Calculated properties

Compound; Symmetry; Case; Functional; Remark; Result
RbScCr2O8; C2/m; F substituting for O (site 1 of 3), 1 in 24; DFT-r2SCAN; -; "theoretical largest spacing between adjacent energy levels near the Fermi level 1.895 eV; theoretical energy of the lowest unoccupied state relative to the highest occupied state 0.729 eV"
Fe3Co3Ni2; R-3m; -; DFT-r2SCAN; -; "density of states N(E) averaged over approximately E_F ± 0.4 eV 0.885 states/eV per atom; spin polarisation near the Fermi level -70.13 %; maximum spin magnetic moment on a single atom 2.909 μB"
VTi3C3N(11-20); #160; 6.0 Å film; DFT (LDA); -; work function φ 4.07 eV
Cs2AuBi; Cmcm; neutral Au-on-Cs antisite, 32-atom cell, from the pure elements; DFT-PBEsol; -; energy of formation 1.10 eV
strontium copper germanide (SrCuGe); #194; (11-20) surface, 4.1 Å film; HISS; doubtful: it includes the strain energy of another functional's geometry; surface formation energy 0.91 J m⁻²
lithium lutetium telluride (LiLuTe2); #166; (11-20) surface, 10.5 Å film; PET-OMAD-S (machine-learned potential); -; surface formation energy 0.52 J m⁻²
lead tin selenide (PbSn3Se4); #65; -; DFT-r2SCAN; -; "isotropic shear modulus μ (Hill approximation) 30.42 GPa; E_Hill 76.48 GPa; Poisson's ratio (Hill) 0.257; v_L (polycrystal) 3.764 km/s; transverse acoustic velocity v_T in polycrystalline form 2.153 km/s; Debye temperature from elastic wave velocities 235.1 K"
titanium germanide (Ti3Ge); #223; Zn_Ge, 1 in 8; DFT-HSE06; -; substitutional energy 1.30 eV
orthorhombic Ba2SiO4; -; In_Si, 1 in 4; DFT-HSE06; -; "theoretical largest spacing between adjacent energy levels near the Fermi level 2.325 eV; theoretical energy of the lowest unoccupied state relative to the highest occupied state 1.287 eV; net spin magnetization integrated over the cell 1 μB; maximum spin magnetic moment on a single atom 0.464 μB"
intermetallic Zr2Pd9Cu; #123; Hf_Zr, 1 in 4; DFT-r2SCAN; -; "unit-cell parameter a 3.972 angstrom; cell length c 11.71 angstrom; ⟨d_NN⟩ (dopant site, 12-fold coordination) 2.801 angstrom; volume change per atom -0.223 %"
titanium tantalum niobium carbide (TiTa2NbC4); #99; (110) surface, 4.4 Å film; HSEsol; doubtful: it includes the strain energy of another functional's geometry; surface formation energy 2.11 J m⁻²
intermetallic TaNbPd(100); #129; 8.2 Å film; DFT-HSE06; -; theoretical E_g 0.00 eV
K2CdSbH; P21/m; (010) surface, 7.2 Å film; DFT-HSE06; -; CBM depth below vacuum 1.81 eV
intermetallic Fe3Co2Ni3(110); #99; 8.6 Å film; DFT-HSE06; doubtful: it includes the strain energy of another functional's geometry; surface formation energy 1.60 J m⁻²
LaZnPS; R-3m; -; DFT-r2SCAN; -; theoretical E_g (direct) 0.539 eV
intermetallic Sr2Pd(001); #62; 4.8 Å film; DFT-r2SCAN; -; surface formation energy 0.28 J m⁻²
intermetallic Pd6CuAl2; #69; -; DFT-PBEsol; -; frequency of the lowest Γ-point optical mode (negative values denote imaginary frequencies) 98.19 1/cm
In2GaAlSb4; P-4m2; Cd substituting for In (site 2 of 3), 1 in 8; DFT-r2SCAN; -; "unit-cell parameter a 4.464 angstrom; cell length c 25.67 angstrom; ⟨d_NN⟩ (dopant site, 4-fold coordination) 2.805 angstrom; volume change per atom -0.290 %"
FeCo2Ga; Fm-3m; Ir substituting for Co, 1 in 16; DFT-r2SCAN; -; "unit-cell parameter a 5.702 angstrom; ⟨d_NN⟩ (dopant site, 8-fold coordination) 2.529 angstrom; volume change per atom 1.605 %"
yttrium scandium nitride (YScN2); #12; neutral Sc_i, 32-atom cell; DFT-HSE06; -; "theoretical largest spacing between adjacent energy levels near the Fermi level 1.313 eV; theoretical energy of the lowest unoccupied state relative to the highest occupied state 0.000 eV"
Pb3STeSe; C2/m; -; DFT-PBEsol; doubtful; effective mass of electrons 0.11 m0
MgGaAs; C2; (100) surface, 7.4 Å film; MACE-MPA-0 (machine-learned potential); doubtful; surface formation energy 0.41 J m⁻²
Pt5InBi; P4/mmm; -; AM05; -; density of states N(E) averaged over approximately E_F ± 0.4 eV 0.404 states/eV per atom
intermetallic Au2Cu(010); #62; 8.0 Å film; WC; doubtful: the k-mesh, or the interpolation on it, may be too coarse; work function φ 4.88 eV
OsSbTe; P21/c; (001) surface, 9.2 Å film; DFT-r2SCAN; doubtful; work function φ 4.74 eV
BaCa2Br6; P-31m; (11-20) surface, 3.7 Å film; DFT-r2SCAN; -; CBM depth below vacuum 2.16 eV
Ba2AuIn3Al4; P-4m2; neutral In-on-Al antisite (site 2 of 3), 30-atom cell, from the pure elements; PET-MAD-S 1.6 (machine-learned potential); -; energy of formation -0.27 eV
Ga8Se3S5; #156; neutral S_Se (site 3 of 3), 48-atom cell, from the pure elements; rVV10; -; energy of formation -0.45 eV
Ag2GeS3; #14; -; DFT-r2SCAN; -; effective mass of electrons 0.22 m0
In2Ga4Te3S3; #8; isolated sheet, 1 layer; r²SCAN+D3(BJ); doubtful; VBM depth below vacuum 5.77 eV
CSi7; C2/m; (100) surface, 3.7 Å film; DFT-r2SCAN; -; "mean nearest-neighbour (NN) spacing 2.147 angstrom; film thickness measured between the outermost atomic centers 2.699 angstrom; shortest nearest-neighbor distance 1.786 angstrom"
intermetallic MgInBi(110); #216; 5.0 Å film; DFT-HSE06; -; theoretical E_g (direct) 0.540 eV